DFT results

PtAlCu10 in P-62m, #189, on the lattice of Cu10AlIn by DFT-PBEsol -> theoretical electronic band gap 0.00 eV